rev-vdW-DF2 gives a 5-layer stack of BN in Ab Ca Ab Ba Ac stacking (stacking sequence read from the bottom up, capital letters denote anions) (remark: not checked against measurements) an avg. ESP at layer 2 atoms minus avg. ESP at layer 1 atoms (bottom-up numbering) of -103.1 mV, an avg. ESP at layer 3 atoms minus avg. ESP at layer 2 atoms (bottom-up numbering) of 136.0 mV, an avg. ESP at layer 4 atoms minus avg. ESP at layer 3 atoms (bottom-up numbering) of 5.2 mV and an avg. ESP at layer 5 atoms minus avg. ESP at layer 4 atoms (bottom-up numbering) of 105.1 mV.
r2SCAN+rVV10 gives substitutional titanium on the indium site in In1 Sb1 a Ti–Sb nearest-neighbour bond length for charge +1 of 2.70 Å, a distance of the Ti atom from the lattice site, charge +1 of 0.10 Å, a Ti–Sb nearest-neighbour bond length for charge 0 of 2.74 Å and a distance of the Ti atom from the lattice site, charge 0 of 0.12 Å.